DFT results

r2SCAN+D3(BJ) gives TaPt₂S₃Se₃ in No. 8 a density of states within about 0.2 eV of the Fermi energy of 0.477 states/eV per atom.
r2SCAN gives the CdHgZn₂Te₄ (010) surface in No. 8 (6.6 Å film) an electron affinity of 3.53 eV.
PET-OMat-S (machine-learned potential) gives neutral antisite In on the Au sublattice (In_Au) (5-fold site) in Ca₂Au₃InAl₄ in No. 115 (30-atom cell, from the pure elements) an E_form of 1.46 eV.
LDA gives the LaCO (010) surface in No. 12 (7.9 Å film) an electron affinity of 2.11 eV.
PBEsol predicts that the (11-20) surface of BaSc2S3 in P-3m1 (3.8 Å film) has a theoretical electronic band gap of 0.00 eV.
r2SCAN predicts that neutral antisite Mg on the Nb sublattice (Mg_Nb) (6-fold site) in Mg₂Nb₂O₇ in No. 2 (44-atom cell, from the pure elements) has an E_form of 8.19 eV.
PBEsol predicts that Ag₄CdGe₂S₇ in No. 9 has a formation energy of -0.31 eV/atom.
rev-vdW-DF2 gives the Mg₂ScPd₂ (112̄0) surface in No. 164 (9.0 Å film) (remark: doubtful: it includes the strain energy of another functional's geometry) a γ_surf of 1.19 J/m2.
r2SCAN gives the neutral Ne interstitial (Neᵢ) in Hf₃Ta₂Ge₃ in No. 193 (32-atom cell) a maximum host-atom displacement Δr_max of 0.218 Å.
PBEsol predicts that Rb₂KTaNb₂O₉ in No. 156 has an orientationally averaged electronic relative permittivity ε_r,∞ of 5.479, a long-wavelength refractive index n_∞ averaged over polarisation directions of 2.341 and a birefringence (n_e − n_o) of -0.083.
r2SCAN predicts that a Si-for-Ga substitution (Si_Ga) in Hf₃GaN₂ in No. 194 (12.5% Si) has a density of states within about 0.4 eV of the Fermi energy of 0.309 states/eV per atom.
HISS predicts that the MgHg₂Te₃ (010) surface in No. 9 (20.6 Å film) (remark: doubtful: it includes the strain energy of another functional's geometry) has a γ_surf of 0.27 J/m2.